Simulation summary

TM gives CuAl2-type Mo2B a density of electronic states g(E) within roughly 0.4 eV on either side of the Fermi level of 0.640 states/eV per atom. PBEsol predicts that tetragonal HfMn2AsP (P4/mmm) (superlattice, 1/1 stacking) has a density of electronic states g(E) within roughly 0.4 eV on either side of the Fermi level of 0.844 states/eV per atom.